Simulation summary

ωB97X-D3(BJ) run on bimolecular oxidative-addition reaction between Pt(CH3)2(CO)2(g) and N2H4(g) producing Pt(CH3)2(NH2)2(CO)2(g) finished: Hirshfeld charge on the Pt in the first reactant = 0.27 e, N-N distance (reacting bond in the second reactant) = 1.42 Å, N-N Mayer bond order (reacting bond in the second reactant) = 1.08, Hirshfeld charge on the N at the reaction site in the second reactant = -0.23 e
ωB97X-D3(BJ) run on gas-phase oxidative addition Pt(CH3)2(cod) + HF → PtH(CH3)2(cod)F, cod: 1,5-cyclooctadiene finished: Hirshfeld charge on the Pt in the first reactant = 0.36 e, F-H distance (reacting bond in the second reactant) = 0.93 Å, F-H Mayer bond order (reacting bond in the second reactant) = 0.97, Hirshfeld charge on the F in the second reactant = -0.22 e